{"compound": "fluorinated α-Al2O3(0001), with 15.3 F per nm²", "system": "reaction Al* + 3 F* + DME(g) → Al vacancy + AlF3(DME)(g) (DME = 1,2-dimethoxyethane) at a top Al atom (originally bonded to 3 O and 3 F), 1.37 nm² cell", "method": "rev-vdW-DF2//r2SCAN+rVV10", "remark": "not checked against measurements", "overall reaction energy, normalised to the number of atoms removed [eV]": 2.52}
{"compound": "amorphous HfO2 with 6.7 F/nm²", "system": "reaction Hf* + 4 F* + 3 H(Me2amd)(g) → Hf vacancy + HfF(Me2amd)3(g) + 3 HF(g) (Me2amd = N,N'-dimethylacetamidinate) at a top Hf atom (originally bonded to 5 F and 1 O), in-plane supercell area: 1.19 nm2", "method": "ωB97M-V//r2SCAN+rVV10", "remark": "r2SCAN+rVV10 missed its lab check on which materials etch; one patch of a glass that a learned potential made; the surface is metastable, as it has a lower form", "overall reaction energy, normalised to the number of atoms removed [eV]": 5.58}
{"compound": "non-crystalline AlF3", "system": "reaction Al* + 3 F* + 3 HCOOH(g) → Al vacancy + Al(HCOO)3(g) + 3 HF(g) at a top Al atom (originally bonded to 5 F), in-plane supercell area: 1.39 nm2", "method": "r2SCAN+rVV10", "remark": "this method missed its lab check on which materials etch; one site of one small amorphous model", "overall reaction energy, normalised to the number of atoms removed [eV]": 4.18}
{"compound": "bulk solid HfF4", "space_group": "C2/c", "system": "etch reaction HfF4(s) + 4 Hacac(g) → Hf(acac)4(g) + 4 HF(g)", "method": "ωB97M-V//r2SCAN+rVV10", "remark": "only r2SCAN+rVV10 has a lab check's verdict", "overall reaction energy, normalised to the number of atoms removed [eV]": 2.33}
{"compound": "bulk solid ZrF4", "space_group": "C2/c", "system": "etch reaction ZrF4(s) + 2 NH3(g) → ZrF2(NH2)2(g) + 2 HF(g)", "method": "RPBE//r2SCAN+rVV10", "remark": "only r2SCAN+rVV10 has a lab check's verdict", "overall reaction energy, normalised to the number of atoms removed [eV]": 2.92}